Relaxed structures from a DFT study of Os on W's site at the ⟨100⟩ edge dislocation in W (Im-3m)

They can include metastable forms and reference structures, such as a clean host or a free molecule. Learned potentials proposed many of the starting structures, and made any amorphous part.

The defect in the dipole's cell (OsW587), relaxed in PBEsol with the first 380 atoms held:
588
Lattice="33.445 0 0 0.0809 31.2054 2.2307 0 0 8.9226" pbc="T T T"
W 2.45 0.112 2.232
W 15.821 0.064 2.232
W 5.795 0.27 2.232
W 12.425 0.322 2.232
W 9.115 0.389 2.233
W 24.232 1.835 2.231
W 20.968 1.888 2.232
W 27.504 1.912 2.231
W 30.802 2.045 2.232
W 17.658 2.068 2.232
W 0.664 2.185 2.232
W 3.999 2.333 2.232
W 14.274 2.309 2.232
W 7.396 2.539 2.232
W 10.779 2.627 2.232
W 22.636 4.068 2.231
W 25.859 4.076 2.231
W 19.402 4.161 2.232
W 29.096 4.163 2.231
W 16.137 4.323 2.232
W 32.348 4.284 2.231
W 2.171 4.414 2.232
W 12.809 4.541 2.233
W 5.481 4.56 2.232
W 8.957 4.834 2.232
W 21.084 6.326 2.231
W 24.266 6.288 2.231
W 27.449 6.329 2.231
W 17.896 6.437 2.232
W 30.641 6.422 2.231
W 0.392 6.541 2.232
W 14.69 6.59 2.232
W 3.595 6.667 2.232
W 11.393 6.681 2.233
W 6.807 6.814 2.232
W 22.718 8.534 2.231
W 25.854 8.534 2.232
W 19.59 8.608 2.232
W 28.993 8.598 2.231
W 16.487 8.743 2.232
W 32.126 8.707 2.232
W 1.792 8.837 2.232
W 13.454 8.913 2.232
W 4.85 8.987 2.232
W 7.802 9.185 2.233
W 10.563 9.183 2.232
W 21.205 10.814 2.231
W 24.3 10.77 2.231
W 27.401 10.803 2.231
W 18.135 10.932 2.232
W 30.495 10.9 2.231
W 0.12 11.032 2.232
W 15.109 11.109 2.232
W 3.159 11.185 2.232
W 12.132 11.34 2.232
W 6.156 11.366 2.233
W 9.147 11.52 2.232
W 31.969 13.237 2.232
W 1.557 13.392 2.232
W 13.679 13.516 2.232
W 4.576 13.559 2.232
W 7.603 13.698 2.233
W 10.657 13.694 2.232
W 33.437 15.603 2.232
W 3.022 15.76 2.233
W 6.063 15.893 2.233
W 9.124 15.944 2.233
W 12.184 15.875 2.233
W 1.46 17.969 2.232
W 4.512 18.101 2.233
W 7.584 18.179 2.233
W 10.661 18.172 2.233
W 2.935 20.306 2.233
W 6.028 20.403 2.233
W 9.13 20.437 2.233
W 1.303 22.499 2.233
W 4.436 22.608 2.233
W 7.576 22.673 2.232
W 10.712 22.672 2.233
W 2.789 24.784 2.233
W 5.981 24.877 2.233
W 9.164 24.918 2.233
W 1.082 26.922 2.233
W 4.334 27.044 2.233
W 7.571 27.131 2.233
W 10.794 27.138 2.233
W 32.765 29.021 2.232
W 2.628 29.161 2.232
W 5.926 29.295 2.233
W 12.462 29.318 2.232
W 9.198 29.371 2.233
W 30.98 31.095 2.232
W 0.782 0.036 4.463
W 4.119 0.189 4.463
W 14.101 0.205 4.463
W 7.46 0.346 4.463
W 10.766 0.388 4.463
W 22.601 1.844 4.462
W 25.863 1.861 4.462
W 19.317 1.969 4.462
W 29.15 1.976 4.462
W 32.454 2.115 4.462
W 15.971 2.182 4.463
W 2.324 2.257 4.463
W 5.684 2.424 4.463
W 12.457 2.529 4.462
W 9.075 2.605 4.463
W 21.022 4.102 4.462
W 24.245 4.059 4.462
W 27.475 4.113 4.462
W 17.77 4.238 4.462
W 30.719 4.221 4.462
W 0.532 4.348 4.462
W 14.488 4.428 4.463
W 3.808 4.481 4.462
W 7.179 4.674 4.463
W 10.594 4.912 4.462
W 22.674 6.297 4.462
W 25.855 6.3 4.462
W 19.489 6.374 4.462
W 29.042 6.37 4.462
W 16.29 6.512 4.463
W 32.237 6.48 4.462
W 1.988 6.603 4.462
W 5.187 6.731 4.463
W 13.061 6.655 4.463
W 8.479 6.904 4.462
W 24.284 8.525 4.462
W 21.151 8.563 4.462
W 27.423 8.559 4.462
W 30.56 8.65 4.462
W 18.032 8.67 4.462
W 0.24 8.77 4.463
W 14.951 8.826 4.463
W 3.329 8.908 4.463
W 11.968 9.009 4.462
W 6.335 9.067 4.464
W 9.197 9.36 4.463
W 22.75 10.782 4.462
W 25.85 10.777 4.462
W 28.95 10.845 4.462
W 19.666 10.865 4.462
W 16.614 11.014 4.463
W 32.033 10.962 4.462
W 1.644 11.107 4.463
W 13.614 11.212 4.463
W 4.661 11.273 4.463
W 7.637 11.475 4.463
W 10.658 11.481 4.463
W 30.446 13.166 4.462
W 0.043 13.313 4.463
W 15.179 13.408 4.463
W 3.068 13.475 4.463
W 6.085 13.639 4.463
W 12.176 13.619 4.463
W 9.13 13.722 4.463
W 31.923 15.524 4.463
W 1.507 15.683 4.463
W 4.54 15.831 4.463
W 13.7 15.797 4.463
W 7.59 15.933 4.464
W 10.656 15.926 4.463
W 33.387 17.894 4.463
W 2.984 18.04 4.463
W 12.194 18.133 4.463
W 6.046 18.15 4.464
W 9.123 18.187 4.464
W 1.396 20.244 4.463
W 4.48 20.361 4.463
W 7.579 20.429 4.463
W 10.68 20.424 4.464
W 2.869 22.557 4.463
W 6.007 22.647 4.463
W 9.146 22.681 4.463
W 1.193 24.726 4.463
W 4.387 24.836 4.464
W 7.574 24.906 4.463
W 10.756 24.91 4.463
W 32.898 26.858 4.463
W 2.711 26.986 4.463
W 5.955 27.093 4.463
W 9.185 27.148 4.463
W 12.408 27.104 4.463
W 0.975 29.091 4.463
W 4.28 29.231 4.463
W 14.113 29.237 4.463
W 7.566 29.345 4.463
W 10.829 29.363 4.463
W 29.31 31.017 4.463
W 32.647 31.17 4.463
W 2.45 0.112 6.693
W 15.821 0.064 6.694
W 5.795 0.27 6.694
W 12.425 0.322 6.694
W 9.115 0.389 6.694
W 24.232 1.835 6.693
W 20.968 1.888 6.693
W 27.504 1.912 6.693
W 30.802 2.045 6.693
W 17.658 2.068 6.693
W 0.664 2.185 6.693
W 3.999 2.333 6.693
W 14.274 2.309 6.694
W 7.396 2.539 6.694
W 10.779 2.627 6.694
W 22.636 4.068 6.693
W 25.859 4.076 6.693
W 19.402 4.161 6.693
W 29.096 4.163 6.693
W 16.137 4.323 6.693
W 32.348 4.284 6.693
W 2.171 4.414 6.693
W 12.809 4.541 6.694
W 5.481 4.56 6.694
W 8.957 4.834 6.694
W 21.084 6.326 6.693
W 24.266 6.288 6.693
W 27.449 6.329 6.693
W 17.896 6.437 6.693
W 30.641 6.422 6.693
W 0.392 6.541 6.693
W 14.69 6.59 6.693
W 3.595 6.667 6.693
W 11.393 6.681 6.694
W 6.807 6.814 6.693
W 22.718 8.534 6.693
W 25.854 8.534 6.693
W 19.59 8.608 6.693
W 28.993 8.598 6.693
W 16.487 8.743 6.693
W 32.126 8.707 6.693
W 1.792 8.837 6.693
W 13.454 8.913 6.693
W 4.85 8.987 6.694
W 7.802 9.185 6.694
W 10.563 9.183 6.694
W 21.205 10.814 6.693
W 24.3 10.77 6.692
W 27.401 10.803 6.693
W 18.135 10.932 6.693
W 30.495 10.9 6.693
W 0.12 11.032 6.693
W 15.109 11.109 6.693
W 3.159 11.185 6.693
W 12.132 11.34 6.693
W 6.156 11.366 6.694
W 9.147 11.52 6.694
W 31.969 13.237 6.693
W 1.557 13.392 6.693
W 13.679 13.516 6.694
W 4.576 13.559 6.694
W 7.603 13.698 6.694
W 10.657 13.694 6.694
W 33.437 15.603 6.694
W 3.022 15.76 6.694
W 6.063 15.893 6.694
W 9.124 15.944 6.694
W 12.184 15.875 6.694
W 1.46 17.969 6.694
W 4.512 18.101 6.694
W 7.584 18.179 6.694
W 10.661 18.172 6.694
W 2.935 20.306 6.694
W 6.028 20.403 6.694
W 9.13 20.437 6.694
W 1.303 22.499 6.694
W 4.436 22.608 6.694
W 7.576 22.673 6.694
W 10.712 22.672 6.694
W 2.789 24.784 6.694
W 5.981 24.877 6.694
W 9.164 24.918 6.694
W 1.082 26.922 6.694
W 4.334 27.044 6.694
W 7.571 27.131 6.694
W 10.794 27.138 6.694
W 32.765 29.021 6.693
W 2.628 29.161 6.694
W 5.926 29.295 6.694
W 12.462 29.318 6.694
W 9.198 29.371 6.694
W 30.98 31.095 6.693
W 0.782 0.036 8.924
W 4.119 0.189 8.924
W 14.101 0.205 8.925
W 7.46 0.346 8.925
W 10.766 0.388 8.925
W 22.601 1.844 8.924
W 25.863 1.861 8.924
W 19.317 1.969 8.924
W 29.15 1.976 8.924
W 32.454 2.115 8.924
W 15.971 2.182 8.924
W 2.324 2.257 8.924
W 5.684 2.424 8.925
W 12.457 2.529 8.924
W 9.075 2.605 8.925
W 21.022 4.102 8.924
W 24.245 4.059 8.924
W 27.475 4.113 8.924
W 17.77 4.238 8.924
W 30.719 4.221 8.924
W 0.532 4.348 8.924
W 14.488 4.428 8.925
W 3.808 4.481 8.924
W 7.179 4.674 8.924
W 10.594 4.912 8.924
W 22.674 6.297 8.924
W 25.855 6.3 8.924
W 19.489 6.374 8.924
W 29.042 6.37 8.923
W 16.29 6.512 8.924
W 32.237 6.48 8.924
W 1.988 6.603 8.924
W 5.187 6.731 8.925
W 13.061 6.655 8.925
W 8.479 6.904 8.924
W 24.284 8.525 8.924
W 21.151 8.563 8.924
W 27.423 8.559 8.924
W 30.56 8.65 8.924
W 18.032 8.67 8.924
W 0.24 8.77 8.924
W 14.951 8.826 8.924
W 3.329 8.908 8.924
W 11.968 9.009 8.924
W 6.335 9.067 8.925
W 9.196 9.36 8.925
W 22.75 10.782 8.924
W 25.85 10.777 8.924
W 28.95 10.845 8.924
W 19.666 10.865 8.924
W 16.614 11.014 8.925
W 32.033 10.962 8.924
W 1.644 11.107 8.925
W 13.614 11.212 8.924
W 4.661 11.273 8.925
W 7.637 11.475 8.925
W 10.658 11.481 8.925
W 30.446 13.166 8.924
W 0.043 13.313 8.925
W 15.179 13.408 8.924
W 3.068 13.475 8.924
W 6.085 13.639 8.925
W 12.176 13.619 8.925
W 9.13 13.722 8.925
W 31.923 15.524 8.924
W 1.507 15.683 8.924
W 4.54 15.831 8.924
W 13.7 15.797 8.924
W 7.59 15.933 8.924
W 10.656 15.926 8.924
W 33.387 17.894 8.923
W 2.984 18.04 8.924
W 12.194 18.133 8.924
W 6.046 18.15 8.924
W 9.123 18.187 8.924
W 1.396 20.244 8.924
W 4.48 20.361 8.924
W 7.579 20.429 8.924
W 10.68 20.424 8.924
W 2.869 22.557 8.924
W 6.007 22.647 8.924
W 9.146 22.681 8.924
W 1.193 24.726 8.924
W 4.387 24.836 8.924
W 7.574 24.906 8.924
W 10.756 24.91 8.924
W 32.898 26.858 8.924
W 2.711 26.986 8.924
W 5.955 27.093 8.924
W 9.185 27.148 8.924
W 12.408 27.104 8.924
W 0.975 29.091 8.924
W 4.28 29.231 8.924
W 14.113 29.237 8.924
W 7.566 29.345 8.924
W 10.829 29.363 8.924
W 29.31 31.017 8.923
W 32.647 31.17 8.924
W 22.77 13.034 2.231
W 25.847 13.029 2.232
W 19.71 13.132 2.232
W 28.917 13.107 2.231
W 16.682 13.302 2.232
W 21.246 15.327 2.232
W 24.308 15.264 2.232
W 27.367 15.318 2.231
W 30.406 15.45 2.232
W 18.219 15.5 2.232
W 15.21 15.702 2.232
W 22.773 17.509 2.232
W 25.828 17.512 2.231
W 19.742 17.673 2.232
W 28.85 17.654 2.232
W 31.87 17.817 2.232
W 16.743 17.9 2.232
W 13.719 18.073 2.232
W 24.28 19.685 2.232
W 21.288 19.838 2.232
W 27.257 19.859 2.231
W 30.262 20.026 2.232
W 18.322 20.094 2.232
W 33.307 20.175 2.232
W 15.295 20.276 2.232
W 12.224 20.393 2.232
Os 22.796 21.933 2.231
W 25.572 22.047 2.231
W 28.557 22.225 2.232
W 19.989 22.282 2.232
W 31.63 22.37 2.232
W 16.952 22.462 2.232
W 13.842 22.599 2.232
W 22.095 24.437 2.232
W 26.614 24.397 2.232
W 29.832 24.539 2.232
W 18.751 24.612 2.232
W 33.037 24.665 2.232
W 15.538 24.769 2.232
W 12.347 24.881 2.232
W 24.458 26.369 2.232
W 20.673 26.627 2.232
W 27.952 26.647 2.232
W 31.259 26.792 2.232
W 17.305 26.879 2.232
W 14.032 27.045 2.232
W 22.658 28.579 2.232
W 26.032 28.669 2.232
W 19.182 28.882 2.232
W 29.433 28.875 2.232
W 15.778 29.136 2.232
W 24.315 30.819 2.231
W 21.006 30.884 2.232
W 27.634 30.937 2.231
W 17.614 31.137 2.232
W 24.198 21.884 4.446
W 24.308 13.02 4.462
W 21.237 13.072 4.463
W 27.384 13.059 4.462
W 18.192 13.21 4.462
W 22.775 15.281 4.463
W 25.84 15.277 4.463
W 19.729 15.404 4.463
W 28.889 15.379 4.462
W 16.713 15.601 4.463
W 24.299 17.492 4.461
W 21.251 17.583 4.461
W 27.34 17.578 4.462
W 30.358 17.736 4.462
W 18.248 17.796 4.464
W 15.237 17.995 4.463
W 22.768 19.72 4.462
W 25.778 19.755 4.461
W 28.758 19.941 4.461
W 19.816 19.989 4.46
W 31.781 20.102 4.462
W 16.815 20.191 4.462
W 13.764 20.342 4.463
W 27.072 22.15 4.461
W 21.453 22.192 4.481
W 30.092 22.3 4.463
W 18.482 22.379 4.464
W 33.187 22.436 4.462
W 15.401 22.537 4.464
W 12.28 22.644 4.463
W 24.981 24.319 4.486
W 20.384 24.539 4.457
W 28.244 24.478 4.461
W 31.442 24.603 4.463
W 17.146 24.694 4.462
W 13.943 24.834 4.462
W 22.839 26.288 4.462
W 26.264 26.543 4.463
W 29.624 26.727 4.462
W 18.956 26.773 4.459
W 15.666 26.968 4.463
W 24.356 28.601 4.462
W 20.975 28.672 4.461
W 27.751 28.787 4.461
W 17.468 29.021 4.461
W 31.107 28.951 4.462
W 22.664 30.818 4.462
W 25.97 30.862 4.462
W 19.33 31 4.462
W 22.77 13.035 6.693
W 25.847 13.029 6.693
W 19.711 13.132 6.693
W 28.917 13.107 6.693
W 16.683 13.303 6.693
W 21.246 15.331 6.693
W 24.306 15.266 6.693
W 27.366 15.32 6.693
W 30.406 15.449 6.693
W 18.219 15.502 6.693
W 15.209 15.702 6.693
W 22.773 17.517 6.693
W 25.824 17.519 6.693
W 19.749 17.686 6.693
W 28.849 17.654 6.693
W 31.87 17.817 6.693
W 16.745 17.9 6.693
W 13.719 18.073 6.693
W 24.279 19.705 6.693
W 21.291 19.859 6.694
W 27.263 19.852 6.693
W 30.264 20.025 6.693
W 18.317 20.093 6.693
W 33.307 20.175 6.693
W 15.294 20.275 6.694
W 12.225 20.393 6.694
W 22.853 21.998 6.693
W 25.616 22.04 6.693
W 28.575 22.223 6.693
W 19.96 22.289 6.694
W 31.635 22.37 6.693
W 16.937 22.463 6.693
W 13.838 22.6 6.694
W 26.63 24.401 6.693
W 22.049 24.51 6.692
W 29.835 24.54 6.694
W 18.743 24.618 6.693
W 33.037 24.665 6.693
W 15.538 24.77 6.693
W 12.347 24.881 6.694
W 24.462 26.382 6.693
W 20.634 26.653 6.693
W 27.957 26.652 6.693
W 31.26 26.793 6.693
W 17.301 26.882 6.693
W 14.03 27.046 6.693
W 22.652 28.579 6.693
W 26.035 28.67 6.693
W 19.164 28.893 6.693
W 29.434 28.876 6.693
W 15.776 29.137 6.693
W 24.315 30.818 6.693
W 21.006 30.882 6.693
W 27.635 30.938 6.693
W 17.611 31.14 6.693
W 24.308 13.02 8.923
W 21.237 13.072 8.923
W 27.384 13.059 8.923
W 18.192 13.21 8.924
W 22.775 15.281 8.923
W 25.84 15.277 8.923
W 19.729 15.404 8.923
W 28.889 15.379 8.923
W 16.713 15.6 8.924
W 24.299 17.492 8.924
W 21.252 17.583 8.926
W 27.34 17.577 8.923
W 30.358 17.737 8.924
W 18.248 17.796 8.922
W 15.237 17.995 8.924
W 22.768 19.72 8.925
W 25.777 19.754 8.925
W 28.758 19.941 8.925
W 19.816 19.989 8.927
W 31.781 20.102 8.924
W 16.815 20.191 8.924
W 13.764 20.342 8.924
W 24.198 21.883 8.94
W 27.072 22.15 8.925
W 21.454 22.193 8.906
W 30.092 22.3 8.923
W 18.482 22.379 8.922
W 33.187 22.436 8.924
W 15.401 22.537 8.924
W 12.28 22.644 8.925
W 24.981 24.319 8.902
W 20.384 24.539 8.929
W 28.244 24.478 8.925
W 31.442 24.603 8.924
W 17.146 24.693 8.925
W 13.943 24.834 8.924
W 22.839 26.287 8.927
W 26.264 26.543 8.924
W 29.624 26.727 8.924
W 18.956 26.774 8.927
W 15.666 26.968 8.925
W 24.356 28.601 8.924
W 20.975 28.672 8.927
W 27.751 28.787 8.924
W 17.468 29.021 8.925
W 31.107 28.951 8.924
W 22.664 30.818 8.923
W 25.97 30.862 8.923
W 19.33 31 8.925
